Calculations on LiGaSeS [I212121] (-0.75% biaxial strain in the (001) plane) with r2SCAN yield a computed minimum direct band gap of 3.167 eV.
Calculations on tetragonal MgCs2H4 [I4/mmm, No. 139] (+2.4% isotropic strain within the (100) plane) with HISS yield a computed minimum direct band gap of 4.597 eV.